a-HfO₂ with an OH site density of 6.7 sites/nm², full inhibitor layer of tris(dimethylamino)(methyl)silane (bound by SiMe(NMe2)3 + H* → SiC5H15N2* + C2H7N), A = 1.19 nm², θ = 1.7 molecules nm⁻² / rev-vdW-DF2//r2SCAN+rVV10 (remark: r2SCAN+rVV10 missed its lab check on layers' densities and losses; one patch of a glass that a learned potential made; this layer may not form) / mean reaction energy per molecule -1.27 eV / reaction energy of putting back the most weakly held molecule -1.26 eV
BO adsorbed on W(110) / rev-vdW-DF2 / net Bader charge on the adsorbate -0.96 e / work function change on adsorption (one adsorbate per 1.14 nm²) 0.09 eV / highest harmonic wavenumber of the adsorbate 1263 cm-1
hydrolysis of the Hf–O bond in the HfO₂ cluster model Hf(OH)₂F-OHf(OH)₃ by H2O in aqueous solution, neat H₂O, hydrolytic route, 3 added explicit H₂O / r2SCAN-D4/SMD//B3LYP-D4 (remark: this method missed its lab check; includes the metal's uptake of water; the metal may hold too few waters; forms with a further bridge, which can be much lower, were left out) / Gibbs energy of the reactant complex relative to the separated reactants (25 °C) -113.7 kJ/mol / Gibbs energy of the transition state relative to the separated reactants (Hf-O breaks, 25 °C) -62.3 kJ/mol / Gibbs energy of the product complex relative to the separated reactants (25 °C) -76.7 kJ/mol
an adatom of Pt on free-standing monolayer 2H-MoSe2 / rev-vdW-DF2 (remark: not checked against measurements) / binding energy of the free neutral atom to the sheet (positive if bound) 2.96 eV
a shorted capacitor of polar (Pca21) ZrO2 (001) between Pt(111) electrodes, 8 cation planes thick, fcc Pt strained to fit the film, abrupt single-domain model, polarization counted from cubic fluorite, planes counted from the interface that the polarization points away from / r2SCAN+rVV10 (remark: not checked against measurements; the electrode is strained by up to 5.3%; an electrode reconstructed) / density of states at the Fermi level in cation plane 7 0.0039 per eV per cation / density of states at the Fermi level in cation plane 8 0.039 per eV per cation
amorphous In-Ga-Zn oxide (In:Ga:Zn = 3:1:1), defect-free / r2SCAN ΔSCF (remark: such values missed their lab check; a learned potential made the glass) / change in the mean binding-energy difference O 1s less In 3d (relative to crystalline In2O3, highest of 4 quenched samples) 0.03 eV / scatter (1σ) of the change in the mean binding-energy difference O 1s less In 3d (over 4 quenched samples) 0.06 eV / change in the mean binding-energy difference O 1s less Zn 2p (relative to crystalline ZnO, mean over 4 quenched samples) -0.44 eV / change in the mean binding-energy difference O 1s less Zn 2p (relative to crystalline ZnO, lowest of 4 quenched samples) -0.51 eV / change in the mean binding-energy difference O 1s less Zn 2p (relative to crystalline ZnO, highest of 4 quenched samples) -0.37 eV / scatter (1σ) of the change in the mean binding-energy difference O 1s less Zn 2p (over 4 quenched samples) 0.06 eV
Nb_6 on single-layer WSe₂, lowest-energy structure lying parallel to the surface / r2SCAN+rVV10 / shortest Nb-Nb distance within the cluster 2.19 Å / shortest distance to a surface Se atom 2.66 Å / net Bader charge on the cluster 1.29 e / net Hirshfeld spin moment on the cluster 0.1 μB / adhesion energy against the free cluster frozen in this shape (positive if bound) 4.26 eV
boron–niobium neutral-atom pair in isolation, lowest electronic state found, head-on collision, vs. center-of-mass energy / scalar-relativistic ωB97M-V (remark: not checked against measurements) / distance of closest approach (at 1 eV) 1.404 Å / distance of closest approach (at 3 eV) 1.340 Å / distance of closest approach (at 10 eV) 1.207 Å / distance of closest approach (at 30 eV) 1.021 Å / distance of closest approach (at 100 eV) 0.792 Å / distance of closest approach (at 300 eV) 0.577 Å
Si–O bond cleavage in SiF₃-OB(OH)₂ (a borosilicate glass cluster model) by HF in aqueous solution, explicit solvation by 3 further H2O, 1 mol dm⁻³ etchant, by an associative mechanism / ωB97M-V/SMD//B3LYP-D4 (remark: this method missed its lab check) / electronic energy of the third intermediate relative to the separated reactants (adduct) -81.6 kJ/mol / electronic energy of the fourth transition state relative to the separated reactants (Si-O breaks) -58.0 kJ/mol / electronic energy of the product complex relative to the separated reactants -88.2 kJ/mol
O vacancy with added H near the amorphous HfO₂/amorphous InGaZnO₄ interface, 1.1 Å into the a-HfO₂ from interface 1 / HISS (remark: one site in one model; includes a wider rearrangement of the stack; not checked against measurements) / binding energy (positive if bound) relative to a free H atom (charge +1 before and after) 4.62 eV
tantalum hemicarbide (space group P3̄m1), vacancy-mediated Mo diffusion, substituting for Ta, as a complex with a vacant Ta site / PBEsol on r2SCAN geometries (remark: not checked against measurements) / solute-vacancy binding energy (positive if they attract) 0.08 eV
HNEtMe adsorbed on bare monoclinic ZrO2(-111), undissociated, 0.75 molecules/nm² / HSE06-D3//r2SCAN+rVV10 / adsorption energy (negative if bound) -1.62 eV